Computed values

W₂Cr intermetallic, (101)-cut slab, about 12 Å thick ({310} on the underlying cubic axes), with Mo for the outermost W
functional: DFT (PBEsol)
mean distance to the nearest neighbour: 2.533 Å
height between the outermost atoms: 10.32 Å
distance from a replaced site to the nearest atom of the rest of the film: 2.413 Å

PdAu₃Sn₆ intermetallic [P3m1, #156], (11-20) surface, 4.5 Å film
functional: r2SCAN meta-GGA
mean distance to the nearest neighbour: 2.724 Å
distance between the film's outermost nuclei: 2.706 Å
shortest distance between two atoms: 2.676 Å

Nb₂Cu intermetallic, (001)-cut slab, about 9 Å thick, with Zr for the outermost Nb
functional: DFT (PBEsol)
mean distance to the nearest neighbour: 2.720 Å
height between the outermost atoms: 7.666 Å
distance from a replaced site to the nearest atom of the rest of the film: 2.919 Å

NbRuAu intermetallic [Cmcm, #63], (100) surface, 4.6 Å film
functional: r2SCAN meta-GGA
mean distance to the nearest neighbour: 2.607 Å
distance between the film's outermost nuclei: 3.240 Å
shortest distance between two atoms: 2.496 Å

Ag₃Cd₂BiO₆ (silver cadmium bismuth oxide) [C2/m, #12], (010) surface, 15.2 Å film
functional: r2SCAN meta-GGA
mean distance to the nearest neighbour: 2.108 Å
distance between the film's outermost nuclei: 13.23 Å
shortest distance between two atoms: 2.044 Å

MgScZnIn [F-43m], (110) surface, 12.0 Å film
functional: r2SCAN meta-GGA
mean distance to the nearest neighbour: 2.912 Å
distance between the film's outermost nuclei: 10.36 Å
shortest distance between two atoms: 2.839 Å

CoNi₃ intermetallic [R-3m, #166], (10-10) surface, 6.4 Å film
functional: r2SCAN meta-GGA
mean distance to the nearest neighbour: 2.392 Å
distance between the film's outermost nuclei: 5.444 Å
shortest distance between two atoms: 2.361 Å

Cu2SnP2 [P-3m1], (10-11) surface, 11.8 Å film
functional: r2SCAN meta-GGA
mean distance to the nearest neighbour: 2.376 Å
distance between the film's outermost nuclei: 9.713 Å
shortest distance between two atoms: 2.270 Å

FePdP [P4/nmm], (100) surface, 10.8 Å film
functional: r2SCAN meta-GGA
mean distance to the nearest neighbour: 2.266 Å
distance between the film's outermost nuclei: 9.897 Å
shortest distance between two atoms: 2.228 Å

BaCu₂P₄ (barium copper phosphide) [Fddd, #70], (010) surface, 10.0 Å film
functional: r2SCAN meta-GGA
mean distance to the nearest neighbour: 2.362 Å
distance between the film's outermost nuclei: 8.966 Å
shortest distance between two atoms: 2.188 Å

TaNb₂W₃ intermetallic [P4/mmm, #123], (101) surface, 12.2 Å film
functional: r2SCAN meta-GGA
mean distance to the nearest neighbour: 2.715 Å
distance between the film's outermost nuclei: 10.95 Å
shortest distance between two atoms: 2.621 Å

CaMnF₆ (calcium manganese fluoride) [Fm-3m, #225], (001) surface, 12.1 Å film
functional: HSE06 hybrid DFT
mean distance to the nearest neighbour: 1.852 Å
distance between the film's outermost nuclei: 11.75 Å
shortest distance between two atoms: 1.739 Å

O₄SiTi [P-42₁m, #113], (001) surface, 5.7 Å film
functional: HSE06 hybrid DFT
mean distance to the nearest neighbour: 1.676 Å
distance between the film's outermost nuclei: 4.675 Å
shortest distance between two atoms: 1.628 Å

YInSe3 [P21/m], (010) surface, 8.3 Å film
functional: HSE06 hybrid DFT
mean distance to the nearest neighbour: 2.640 Å
distance between the film's outermost nuclei: 7.083 Å
shortest distance between two atoms: 2.519 Å

MgBeZn2O4 [I-42m], (100) surface, 8.8 Å film
functional: r2SCAN meta-GGA
mean distance to the nearest neighbour: 1.760 Å
distance between the film's outermost nuclei: 8.356 Å
shortest distance between two atoms: 1.596 Å

Cd₄HgSSe₄ [Imm2, #44], (100) surface, 8.6 Å film
functional: HSE06 hybrid DFT
mean distance to the nearest neighbour: 2.575 Å
distance between the film's outermost nuclei: 7.089 Å
shortest distance between two atoms: 2.490 Å